crystal & case & method & remark & result \\
\hline
hydroxylated m-ZrO$_2$(-111) surface (4.5 bridging OH/nm²) & reaction O-H* + Hf(NEtMe)4 → O-Hf(NEtMe)3* + HNEtMe (Hf(NEtMe)4 = tetrakis(ethylmethylamido)hafnium), 1.33 nm² cell & r2SCAN+rVV10 & this method missed its lab check on barriers & transition-state energy (relative to the separated reactants) -2.05 eV \\
neutral Ar atom interacting with a neutral Xe atom in vacuum & lowest electronic state found, relative to the separate atoms & scalar-relativistic PBE0 & the same calculation in r2SCAN missed its lab check on noble gases' repulsion below 80 eV & interaction energy (2 Å apart) 8.743 eV; interaction energy (2.2 Å apart) 4.863 eV; interaction energy (2.4 Å apart) 2.647 eV; interaction energy (2.6 Å apart) 1.409 eV; interaction energy (2.8 Å apart) 0.731 eV; interaction energy (3 Å apart) 0.369 eV \\
a Si dangling bond (backed by one Ge, one O and one Si) near the interface of HfO2/SiO2 on Si0.75Ge0.25(001) strained to Si & 0.6 Å into the Si0.75Ge0.25 from interface 1, the upper (001) face of Si0.75Ge0.25 against SiO2, total charge 0, reaction: Si-H + H2O → Si-OH + H2 & r2SCAN + harmonic transition-state theory & one path at one site in one model; only H's modes are counted, with one too many at the saddle; no tunnelling; not checked against measurements & kinetic isotope effect on the forward rate, hydrogen over deuterium (at 125 °C) 1.1; kinetic isotope effect on the forward rate, hydrogen over deuterium (at 400 °C) 1.1 \\
the gas-phase reaction Nb(CH3)3Cl2 → Nb(CH3)2Cl2 + CH3 & - & a collision-limit estimate on ωB97M(2)//PBE0-D3(BJ) with Lindemann falloff & not checked against measurements & log10 of an upper bound on the rate constant in s⁻¹ (300 °C, in 100 Pa of N2) 1.2 \\